Computed values

Calculations on the V_Ni (q = 0) defect (next to 12 Ni) in cubic CoNi7 in Fm-3m (32-atom simulation cell, Ni-rich chemical potentials) with PBEsol yield a formation energy E_f of 1.6 eV.

With N12, we obtain for the Rh_Ga (q = 0) defect (5-fold site) in tetragonal Ca2Rh4InGa3 in P-4m2 (30-atom supercell, elemental reference states) (remark: doubtful: it includes the strain energy of another functional's geometry) a formation energy E_f of 2.6 eV.